First-principles data

| crystal | space group | functional | remark | E_mix (ref. CdTe and CdSe, both F-43m) [meV atom⁻¹] |
|---|---|---|---|---|
| cubic Cd4TeSe3 | P-43m, #215 | r²SCAN+rVV10 | doubtful: it includes the strain energy of another functional's geometry | 11.12 |
| cubic Cd4Te3Se | P-43m, #215 | HSEsol | doubtful: it includes the strain energy of another functional's geometry | 11.14 |
| Cd2TeSe | P-4m2 | HSEsol | doubtful: it includes the strain energy of another functional's geometry | 15.45 |